Computed values

Formula; Method; Remark; ETS − EIS, with the adsorbed reactant as initial state [eV]
reaction AlH(N(CH3)3)* → AlH* + N(CH3)3* on Al-terminated γ-TiAl(110); optB88-vdW//rev-vdW-DF2; the same calculation in rev-vdW-DF2 missed its lab check; 0.34